## S1 Sc2 Se1 in P63/mmc, hexagonal, phosphorus atom occupying a selenium lattice site, 1 in 8
HSE03 results
density of states within about 0.4 eV of the Fermi level: 0.307 states/eV per atom

## Ag1 Au5 in P4/mmm, tetragonal, copper atom occupying a silver lattice site, 1 in 4
r2SCAN+rVV10 results
density of states within about 0.4 eV of the Fermi level: 0.279 states/eV per atom

## Fe1 La1 Si2 in Cmcm, orthorhombic, arsenic atom occupying a silicon lattice site (5-fold site), 1 in 16
HSE06 results
density of states within about 0.4 eV of the Fermi level: 0.346 states/eV per atom

## Au3CuSn4 in P-3m1, neutral Au vacancy (site 2 of 4), 48-atom cell
r²SCAN results
density of states within about 0.4 eV of the Fermi level: 0.347 states/eV per atom

## Ir1 Sc6 Te2 in P31m, trigonal, tin atom occupying an iridium lattice site, 1 in 6
HSE06 results
density of states within about 0.4 eV of the Fermi level: 0.714 states/eV per atom

## La2Ir4CuGa3 in P-4m2, neutral Ga-on-Ir antisite (site 1 of 3), 30-atom cell
HSE06 results
density of states within about 0.4 eV of the Fermi level: 0.352 states/eV per atom

## Ba1 Sr1 Zn2 in R3m, rhombohedral, neutral zinc interstitial, 28-atom cell
PBEsol results
density of states within about 0.4 eV of the Fermi level: 0.935 states/eV per atom

## Pt1 Sr2 Zn1 in Amm2, orthorhombic
PBEsol results
density of states within about 0.4 eV of the Fermi level: 0.543 states/eV per atom